Task: estimate the r2SCAN on HSE06 geometries result for a Ti dopant on a Mg site complexed with a N dopant on an O site (TiMg–NO) in rock-salt magnesium oxide (charge 0, spin 1/2, about C4v symmetry, nucleus: N with 1 Ti at 1.89 Å and 5 Mg at 2.12 to 2.16 Å, part of the defect, 1.89 Å from the atom with the most spin).
Answer: ¹⁴N quadrupole coupling constant e²qQ/h -0.90 MHz and net spin within the atom's Voronoi cell -0.037 electrons

Q: What does LAK on r2SCAN geometries give for an O atom (bonded to 3 Ga; 3.47 Å from the defect) at an O vacancy holding two H (charge 0; as two H on metals; the missing O was bonded to 2 Ga and 1 Zn; nearest metals Ga at 1.7 Å, Ga at 1.9 Å, Zn at 2.0 Å, Ga at 3.0 Å and Ga at 3.2 Å) in amorphous Ga-Zn-O with Ga:Zn = 5:1 (remark: such values missed their lab check; a learned potential made the glass)?
A: The oxygen-17 quadrupolar coupling C_Q is 4.53 MHz.

Task: estimate the HSE06 + one-dimensional multiphonon theory result for a Si dopant on a La site (SiLa) in A-lanthanum oxide (total magnetization (μB): 1 for q = 0, 0 for q = -1, metastable minimum for q = 0) (remark: one charge is never the lowest (negative U); depends on where the coupling is taken; such values missed their lab check badly, and real capture can be far faster).
Answer: direct nonradiative multiphonon electron capture cross section at room temperature, initial charge state 0 4.5e-16 cm², direct nonradiative multiphonon electron capture cross section at T = 150 K, initial charge state 0 5.3e-16 cm², direct nonradiative multiphonon electron capture cross section at T = 450 K, initial charge state 0 4e-16 cm², electron capture coefficient Cn at room temperature by direct multiphonon capture, initial charge state 0 5.2e-09 cm³/s and activation energy of the electron capture cross-section near 300 K, charge state 0 -0.01 eV

Q: What does ωB97M-V//r2SCAN+rVV10 give for the ligand transfer Cl* + SiI(CH3)3 → I* + SiCl(CH3)3, which hands I to a top Mg atom (originally bonded to 5 Cl) on MgCl2(10-14) facet (periodic surface cell, 1.56 nm² in area) (remark: r2SCAN+rVV10 missed its lab check on barriers; includes a rearrangement after desorption)?
A: The overall energy barrier, desorption included (largest energy rise from any state to any later state) is 1.18 eV.

Task: estimate the rev-vdW-DF2 result for an ordered monolayer of the alkyne C20H38 (R-C≡CH → RCC* + ½ H2, R = octadecyl) on pristine (110) face of RuAl (packing density 3.99 molecules/nm², 1 per supercell) (remark: r2SCAN+rVV10's magnetism here may be an artefact).
Answer: N_gauche in the tails 0 per cell, avg. no. of bonds to substrate 6 per molecule, mean bond length between adsorbate C and surface Al 2.04 angstrom and mean bond length between adsorbate C and surface Ru 2.17 angstrom

Task: estimate the rev-vdW-DF2 result for *Ni(CH2CHCH2)2 decomposition to *Ni(CH2CHCH2) + *CH2CHCH2 over the Si-terminated (111) facet of NiSi2 already covered by 15.6 Ni adatoms per nm² (slab area 1.15 × 10⁻¹⁴ cm² per cell) (remark: this method missed its lab check on clean surfaces' barriers; an adsorbed state may be short-lived; an earlier saddle may be higher).
Answer: intrinsic activation energy of the surface step, from the adsorbed reactant 0.01 eV

Q: What does r2SCAN on HSE06 geometries give for Ga on Sn's site next to Sb on Sn's site in rutile SnO2 (P42/mnm) (charge +1, spin 1/2, about Cs symmetry, nucleus: Sn with 6 O at 2.03 to 2.21 Å, 2.21 Å from the atom with the most spin)?
A: The net spin within the atom's Voronoi cell is -0.007 electrons.

Task: estimate the HISS + one-dimensional multiphonon theory with HSE06 coupling result for a Ga vacancy complexed with a Mg dopant on a Ga site (VGa–MgGa) in wurtzite gallium nitride (total magnetization (μB): 0 for q = 0, 1 for q = -1, metastable minimum for q = -1) (remark: such values missed their lab check badly, and real capture can be far faster).
Answer: direct nonradiative multiphonon electron capture cross section at room temperature, initial charge state 0 1.1e-16 cm²

Task: estimate the r2SCAN ΔSCF result for an In atom (neighbours O at 2.03, 2.03, 2.16, 2.21 and 2.30 Å; nearest metal In at 3.11 Å; 2.54 Å from the defect) at interstitial H (charge +1; as a hydroxyl; nearest metals In at 2.5 Å, In at 2.6 Å, In at 2.7 Å, In at 2.8 Å and Zn at 2.9 Å) in amorphous In-Zn-O with In:Zn = 5:1 (remark: not checked against measurements; a learned potential made the glass; without the cell's charged background, about 0.2 eV higher per unit of positive charge).
Answer: In 3d core-level binding energy shift relative to the In average in the defect-free film 0.36 eV

Task: estimate the RPBE on r2SCAN geometries result for Ga in an interstitial position (Ga(i)) in titanium nitride (Fm-3m, cubic) (remark: not checked against measurements).
Answer: heat of solution of Ga from bulk gallium 10.04 eV

Task: estimate the r2SCAN+rVV10 result for the band of the symmetric C-H stretch of CH3 bonded to Si (3 modes per cell) at the reacting site before the step O-SiMe3* + ZnEt2 → O-ZnEt* + SiMe3Et (earlier: SiMe3(NMe2) binds at O-H and loses NMe2 as HNMe2) on hydroxylated (0001) surface of α-Al2O3 at a bridging OH coverage of 15.3 nm⁻² (computational cell 1.4 nm² in area) (remark: not checked against measurements).
Answer: IR intensity per cell with the field normal to the surface 2.7 km/mol

Task: estimate the LAK on r2SCAN geometries result for an O atom (bonded to 4 Zn at 1.92 to 2.07 Å) in amorphous Ga-Zn-O with Ga:Zn = 1:2 (defect-free, melt-quenched sample 6) (remark: such values missed their lab check; a learned potential made the glass; the sign means little, as η is near 1).
Answer: oxygen-17 quadrupolar coupling C_Q -1.46 MHz

Q: What does HSE06 ΔSCF on r2SCAN+rVV10 geometries give for a C atom (bonded to H, 2 C and Pt) of intact adsorbed Pt(MeCp)Me3 on bare, unpassivated (110) GaAs (adsorbed at a surface density of 0.74 × 10¹⁴ per cm²) (remark: not checked against measurements; partly dissociated, with a bond stretched by over 18%)?
A: The core-level C 1s binding-energy shift (relative to C bonded to H, 2 C and Pt in gaseous Pt(MeCp)Me3, 1.42, 1.43 and 2.33 Å from its heavy neighbours) is -1.15 eV.

Task: estimate the r2SCAN result for an N vacancy with added H near the interface of pseudomorphic Al0.25Ga0.75N on GaN(0001) (1.6 Å into the Al0.25Ga0.75N from interface 2, the N face, (000-1), of GaN against Al0.25Ga0.75N) (remark: one site in one model; the passivant doesn't stay bonded at the defect; the same calculation in HSE06 missed its lab check).
Answer: ε(+2/0) − E_VBM, GaN 1.65 eV

Q: What does r2SCAN molecular dynamics give for the recoil ejection of F from the surface of initially adsorbate-free Mo(110) slab with F added at an areal density of 4.8 nm⁻² (individual trajectory of fluorine recoiling perpendicularly outward from the very top of the slab, initial kinetic energy 5.613 eV, 3 F–Mo bonds to the surface, 0 K, 0.84 nm² cell) (remark: the fragment may still share charge with the slab where its flight was stopped)?
A: The magnetization integrated over the atomic spheres of the F at 7.32 fs is 0.00 Bohr magnetons, the magnetization integrated over the atomic spheres of the F at 15.6 fs is 0.00 Bohr magnetons, the magnetization integrated over the atomic spheres of the F at 23.72 fs is 0.00 Bohr magnetons, the magnetization integrated over the atomic spheres of the F at 35.4 fs is 0.00 Bohr magnetons, the magnetization integrated over the atomic spheres of the F at 49.33 fs is 0.39 Bohr magnetons and the magnetization integrated over the atomic spheres of the F at 62.14 fs is 0.45 Bohr magnetons.

Q: What does LDA give for a bilayer of GaSe-type Ga2SSe (S-Ga-Ga-Se from the bottom) on H-MoTe2 in AbA AccA stacking (sites lettered from the bottom, anions in capitals, strained to a common lattice) (remark: not checked against measurements)?
A: The energy relative to AbA BaaB stacking is 67.85 meV per unit cell, the van der Waals gap (distance between facing atomic planes) is 3.925 angstrom and the electrostatic potential difference (vacuum above minus vacuum below) is 213.4 mV.

Q: What does r2SCAN give for rock salt Zn0.67Mg0.33O with Se on 2.08% of the anion sites (no applied stress, one SQS realization with cell contents Zn32Mg16O47Se) (remark: not checked against measurements)?
A: The cell length a is 4.276 angstrom.

Task: estimate the harmonic transition-state theory on RPBE//rev-vdW-DF2 result for CHCHC* → C2H2* + C* on Al-terminated NiAl(100).
Answer: log10(kf/s⁻¹) at 200 °C 2.4, log10(kf/s⁻¹) at 300 °C 4.2, log10(kf/s⁻¹) at 400 °C 5.5 and log10 of the reverse rate constant in s⁻¹ at 300 °C, per site at unit coverages -3.4

Q: What does G0W0@ωB97X-D3(BJ)//ωB97X-D3(BJ) give for gaseous IrF2(OH) (name: difluoro(hydroxo)iridium) (remark: not checked against measurements)?
A: The binding energy of occupied level 13, counted from the highest, with levels of like energy grouped is 16.0 eV, the binding energy of occupied level 14, counted from the highest, with levels of like energy grouped is 16.5 eV, the binding energy of occupied level 15, counted from the highest, with levels of like energy grouped is 17.1 eV, the binding energy of occupied level 16, counted from the highest, with levels of like energy grouped is 17.6 eV, the binding energy of occupied level 17, counted from the highest, with levels of like energy grouped is 17.9 eV and the binding energy of occupied level 18, counted from the highest, with levels of like energy grouped is 18.2 eV.

Task: estimate the r2SCAN on r2SCAN+rVV10 geometries result for a surface O atom (bonded to Hf, and to Hf of the adsorbate; 0.3 Å below the adsorbate-free surface's top heavy atom) beside the adsorbed product of the step O-H* + O-Hf(NMe2)3* → (O)2Hf(NMe2)2* + HNMe2 (earlier: Hf(NMe2)4 binds at O-H and loses NMe2 as HNMe2) on amorphous HfO2 bearing 6.7 OH groups per square nanometer (adsorbed at a surface density of 0.84 × 10¹⁴ per cm²) (remark: one small patch, and a learned potential made the glass; the product may have lower forms).
Answer: ground-state partial charge on O from Bader analysis -1.22 e and atoms-in-molecules (AIM) charge on O with the core vacancy present and its charge counted -0.72 e

Q: What does TASK on r2SCAN geometries give for InGaZnO4 (space group R3m) with 1% H substitution on the O sublattice (4.9×10²⁰ cm⁻³) (Ga and Zn in separate layers, periodic neutral dopants, site beside 1 Ga and 3 Zn, undoped r2SCAN lattice, no SOC) (remark: not checked against measurements)?
A: The EV(doped) − EV(undoped) with the host cores aligned is -0.031 eV, the band-unfolding weight of the VBM state is 89 %, the percentage contribution of hydrogen to the valence band maximum (VBM) is 0.0 %, the conduction-band shift ΔEc relative to the undoped crystal, aligned at the host cores is 0.023 eV, the unfolded spectral weight of the conduction band minimum is 98 % and the proportion of the CBM wavefunction residing on H is 0.6 %.

Q: What does DD-PBE0 on HSE06 geometries give for W on Hf's site in HfZrO4 (Pc) (polar orthorhombic phase, Hf and Zr in alternate (001) planes, charge 0, spin 1, about C1 symmetry)?
A: The summed spin population Σρ(Hf) is 0.03 electrons, the summed spin population Σρ(O) is 0.42 electrons, the summed spin population Σρ(W) is 1.50 electrons and the summed spin population Σρ(Zr) is 0.05 electrons.

Task: estimate the PBEsol on HSE06 geometries result for a Hf dopant on a Zr site complexed with a Ge dopant on a Zr site (HfZr–GeZr) in monoclinic zirconia (P2_1/c, monoclinic) (charge -1, spin 1/2, about C1 symmetry, nucleus: Zr with 7 O at 2.04 to 2.28 Å, 3.65 Å from the atom with the most spin) (remark: this charge is never the stable one; the isotropic part is numerically unsure by about 3 MHz; the isotropic part lacks core polarization).
Answer: a_iso(⁹¹Zr) -6.33 MHz

Task: estimate the HISS result for interstitial H near the interface of Al2O3 on Ge(001) (0.2 Å into the Ge from interface 1, the upper (001) face of Ge against Al2O3, bonded to 1 O at charge +1, bonded to 1 Ge at charge -1, Fermi level at the VBM of Ge, against H2 molecules) (remark: one site in one model; not checked against measurements).
Answer: formation energy (q = -1) 0.72 eV